DFT results

formula & system & method & remark & result \\
\hline
OH-covered amorphous InGaZnO4 (6.9 nm⁻²) & etch step *Ga + *OH + HF(g) + HF(g) → *Ga-F + HF(g) + H2O(g) (HF turning OH into H2O, with a second HF as the proton's relay, with its F going to Ga), 1.16 nm² supercell & r2SCAN+rVV10 & one patch of a glass that a learned potential made; the surface is metastable, as it has a lower form & product-state length of the new Ga-F bond 1.75 Å \\
GaAs(110), with one OH on each top Ga and one H on each top As & etch step *Ga + *AsH + HF(g) + HF(g) → *Ga-F + *AsH-H + HF(g) (HF splitting its H-F bond over Ga and AsH, with a second HF as the proton's relay), 1.35 nm² cell & r2SCAN+rVV10 & the surface is metastable, as it has a lower form & product-state length of the new Ga-F bond 1.79 Å; product-state length of the new As-H bond 1.54 Å \\